Computed values

Task: estimate the DFT-PBEsol result for Si2GeO6 [C222] (remark: doubtful: the cell and its end members may not have kept one structure).
Answer: SiO₂–GeO₂ mixing energy (P6422 endmembers as reference) 4.018 meV per atom